When the $\mathrm{Mo_{W}}$-$\mathrm{C_{S}}$ associate in 2H-WS$_2$ (2H polytype, experimental lattice constants, charge state 0) is calculated with r²SCAN, the Bader atomic charge at a single S site (distance to defect centre: 2.3 Å) is -0.62 e, the W Bader charge averaged over 2 atoms located 2.4 Å from the center of the defect is 1.46 e, the S Bader charge averaged over 2 atoms located 2.6 Å from the center of the defect is -0.67 e, the S Bader charge averaged over 2 atoms located 3.2 Å from the center of the defect is -0.68 e, the W Bader charge averaged over 2 atoms located 3.3 Å from the center of the defect is 1.38 e and the Bader atomic charge at a single S site (distance to defect centre: 3.4 Å) is -0.69 e.

We ran r2SCAN on r2SCAN+rVV10 geometries on an S atom (bonded to H and C, and to Zr of the surface; donating an H bond to O) of intact adsorbed MeSH on clean ($\bar{1}$11) face of ZrO$_2$ in the monoclinic phase (surface concentration Γ = 0.75 nm⁻²) (remark: at best metastable, as a reacted form is lower) and found that its ground-state Bader charge of S is -0.16 e, its QTAIM charge of S in the presence of the core hole, including the hole's charge is -0.12 e and its extra electrons in the adsorbate's Bader volumes with the core hole relative to the ground state (overestimate of charge transfer) is 0.24.

When Na on Zn's site next to Na on Zn's site in zinc-blende ZnS (F-43m) (charge 0, atom: S with 1 S at 2.10 Å, 2 Zn at 2.40 Å and 1 Na at 2.61 Å, 2.1 Å from the defect) is calculated with r²SCAN, the ground-state Bader charge of S is -0.55 e and the Bader charge difference Δq of S (defective minus pristine crystal) is 0.39 e.